monoclinic C12H8AgN5O3 (space group #5), P = 1 GPa by DFT-LDA -> CBM effective mass 2.28 mₑ
tetragonal CrRhAu (space group #129) by MACE-MPA-0 (machine-learned potential) (remark: not the ground state) -> heat of formation 0.1 eV/atom
CrSbS4, two-dimensional (2D) nanosheet by HSE (remark: not the ground state) -> net magnetic moment μ 0.5 μB per atom
tetragonal WPtNi6 (space group #123) by HSE -> density of states within about 0.2 eV of the Fermi energy 0.333 states/eV per atom
tetragonal LiAg2PS4 (space group #121) by PET-OMat-S (machine-learned potential) -> second-order elastic constant C44 21.44 GPa, Poisson's ratio (Voigt–Reuss–Hill average) 0.350, polycrystalline longitudinal sound velocity 4.125 km/s, transverse wave speed c_T in a polycrystalline solid 1.982 km/s, Debye characteristic temperature from elastic data 238.1 K
cubic Cr6SnP (space group #200) by SevenNet-l3i5 (machine-learned potential) -> volume per atom 12 Å³ per atom
rhombohedral NbSiC2 (space group #160) by PET-OMat-S (machine-learned potential) -> volume per atom 12 Å³ per atom
tetragonal Ge2ZrSnO6 (space group #123) by GW (G0W0 from HSE06) -> theoretical smallest direct gap 2.487 eV, median optical transition energy E_med 5.451 eV
orthorhombic Ag2AsOF5 (space group #44) by SOGGA -> CBM effective mass 0.53 mₑ
FeAlSi2 (space group Cmcm), +1.5% uniaxial strain along [001] by DFT-LDA -> density of states within about 0.2 eV of the Fermi energy 0.368 states/eV per atom
tetragonal MnFe4Co2Pd (space group #139) by r²SCAN -> density of states within about 0.4 eV of the Fermi energy 0.653 states/eV per atom, spin polarisation near the Fermi level -54.28 %, largest local spin magnetic moment μ_spin 3.198 μ_B
cubic Ca2HfMoO6 (space group #225) by GGA-PBEsol -> density of states within about 0.2 eV of the Fermi energy 0.402 states/eV per atom
NiTlSe (space group C2/m) by r²SCAN -> density of states within about 0.2 eV of the Fermi energy 0.277 states/eV per atom
triclinic Ba6FeCoC8 (space group #2) by HSE -> theoretical energy band gap 0.0 eV
rhombohedral Sc3IrO6 (space group #148), +1% equibiaxial strain in (0001) by GGA-PBEsol -> volume per atom 12 Å³ per atom
mitrofanovite Pt3Te4, P = 1 GPa by GGA-PBEsol -> density of states within about 0.2 eV of the Fermi energy 0.319 states/eV per atom